{"compound": "silica", "system": "film, in (101̄0) orientation,, slab thickness of about 7 Å", "method": "revPBE", "calculated direct band gap [eV]": 2.035}